BiSbSeTe₂ [P2/m] (uniaxially strained by -0.75% along [010]) was studied in r2SCAN+D3(BJ), where its longest distance from Bi to its first shell of neighbours equals 3.054 Å and its mean transverse strain equals 0.241 %.
Within DFT-r2SCAN, Al₂BiSbTe₄ [P2/m] (3 GPa) is found to have a longest distance from Bi to its first shell of neighbours of 3.220 Å and a change in volume of -5.520 %.
Within DFT-r2SCAN, In2BiSbSe4 [P2/m] (-1.6% biaxial strain in the (001) plane) is found to have a longest distance from Bi to its first shell of neighbours of 2.964 Å and a strain normal to the (001) plane of 2.003 %.
Within DFT-r2SCAN, Y₄AsBiSb₂ [Cmmm] ((001)-plane biaxial strain: -1.2%) is found to have a longest distance from Bi to its first shell of neighbours of 3.152 Å and a strain normal to the (001) plane of 0.821 %.
Ag₂BiAsO₆ [C2] (uniaxially strained by +2.4% along [100]) was studied in DFT-r2SCAN, where its longest distance from Bi to its first shell of neighbours equals 2.150 Å and its mean transverse strain equals -1.014 %.
Within DFT-r2SCAN, Na₂YBiTe₃Se [Pm] ((010)-plane biaxial strain: +2%) is found to have a longest distance from Bi to its first shell of neighbours of 3.222 Å and a strain normal to the (010) plane of -0.989 %.
Within r2SCAN+D3(BJ), BaBi₂O₄ [C2/m] (4.5 GPa) is found to have a longest distance from Bi to its first shell of neighbours of 2.301 Å and a change in volume of -10.56 %.
Within r2SCAN+rVV10, BiBr₃ (bismuth bromide) [C2/m] ((001)-plane biaxial strain: +0.5%) is found to have a longest distance from Bi to its first shell of neighbours of 2.880 Å and a strain normal to the (001) plane of -0.286 %.
Within DFT-r2SCAN, Cd2Sn2As2BiSb [C2] (-1.2% uniaxial strain along [100]) is found to have a longest distance from Bi to its first shell of neighbours of 2.892 Å and a mean transverse strain of 0.406 %.
Within DFT-r2SCAN, BiSbIn₂O₆ [Pmn2₁] is found to have a longest distance from Bi to its first shell of neighbours of 2.218 Å.
Bi₄O₇ [P1̄] ((100)-plane biaxial strain: +3%) was studied in DFT-r2SCAN, where its longest distance from Bi to its first shell of neighbours equals 2.888 Å and its strain normal to the (100) plane equals -1.709 %.
Within DFT-r2SCAN, CsBi₂F₇ [Cmmm] is found to have a longest distance from Bi to its first shell of neighbours of 2.347 Å.
Ti₄Bi₂Sb₅As [Amm2] ((010)-plane biaxial strain: +1.2%) was studied in DFT-r2SCAN, where its longest distance from Bi to its first shell of neighbours equals 3.002 Å and its strain normal to the (010) plane equals -0.733 %.
α-Bi₂SeO₅ (uniaxially strained by -0.8% along [001]) was studied in r2SCAN+D3(BJ), where its longest distance from Bi to its first shell of neighbours equals 2.257 Å and its mean transverse strain equals 0.233 %.
NiBi₂ [C2/m] (uniaxially strained by +2.4% along [001]) was studied in DFT-r2SCAN, where its longest distance from Bi to its first shell of neighbours equals 3.016 Å and its mean transverse strain equals -0.600 %.
SrBi₂O₄ [C2/m] ((100)-plane biaxial strain: -1.5%) was studied in r2SCAN+D3(BJ), where its longest distance from Bi to its first shell of neighbours equals 2.256 Å.
Within DFT-PBEsol, ScBiS₂ [C2/c] (uniaxially strained by -0.8% along [010]) is found to have a longest distance from Bi to its first shell of neighbours of 2.756 Å and a mean transverse strain of 0.209 %.